DFT results

According to r2SCAN+rVV10, the PtSi (011) (MnP structure)/Ni (111) interface (remark: this method failed its lab check) has a work of separation (WoS) of 3.50 J/m2, an adhesion energy Wad (capped at twice the metal's surface energy) of 3.50 J/m2 and a wetting angle of 65 deg.